DFT results

When the initial uptake of MoOCl4 after the inhibitor butanethiol (100 Pa; a full layer wherever it stays) on adsorbate-free TiN(100) paired with non-crystalline SiO2 bearing 4.1 OH per square nanometre (p_precursor = 10 Pa) is calculated with transition-state theory on r2SCAN+rVV10 (no better than guessing on published processes) (remark: this method missed its lab check on sticking probabilities; first steps on ideal surfaces, not a film's selectivity; one patch of a glass that a learned potential made; the limits are for a further step that takes 1 s or no time; the slab has a lower form; this approach missed its lab check on selectivity; uptake on TiN(100) is rough), the lower limit of the base-10 logarithm of the rate of uptake on TiN(100) relative to that on SiO2 at 250 °C is -17.3, the lower limit of the base-10 logarithm of the rate of uptake on TiN(100) relative to that on SiO2 at 400 °C is -16.4, the lower limit of the base-10 logarithm of the rate of uptake on TiN(100) relative to that on SiO2 at 550 °C is -15.9, the upper limit of the base-10 logarithm of the uptake rate on TiN(100) relative to SiO2 at 250 °C is -11.8, the upper limit of the base-10 logarithm of the uptake rate on TiN(100) relative to SiO2 at 400 °C is -9.6 and the upper limit of the base-10 logarithm of the uptake rate on TiN(100) relative to SiO2 at 550 °C is -8.0.